Calculated properties

Compound & Space group & System & Theory & ⁶⁷Zn quadrupolar coupling constant C$_{Q}$ [MHz] & Spin density integrated over the atom's Voronoi cell [electrons] \\
\hline
wurtzite ZnO & P63mc & Ag on Zn's site next to Mg on Zn's site, charge 0, spin 1/2, about C1 symmetry, nucleus: Zn with 4 O at 1.96 to 1.99 Å, 3.06 Å from the atom with the most spin & PBEsol on HSE06 geometries & 6.14 & 0.008 \\